Simulation summary

We ran r2SCAN molecular dynamics on the recoil ejection of NH2 from the surface of rearranged form of amorphous Si3N4 with NH2 and NH (kick along the outward normal to the group NH2 as a whole, which has 1 N-Si bond to the surface and whose N lies 0.75 Å below the highest atom, 1.16 nm² cell at 0 K, one trajectory after a recoil of 6.206 eV) (remark: a learned potential made the glass) and found that its magnetic moment summed over the atomic spheres of the NH₂ at 6.34 fs is 0.00 μ_B, its magnetic moment summed over the atomic spheres of the NH₂ at 15.1 fs is 0.00 μ_B, its magnetic moment summed over the atomic spheres of the NH₂ at 25.6 fs is 0.42 μ_B, its magnetic moment summed over the atomic spheres of the NH₂ at 42.1 fs is 0.56 μ_B and its magnetic moment summed over the atomic spheres of the NH₂ at 61.12 fs is 0.60 μ_B.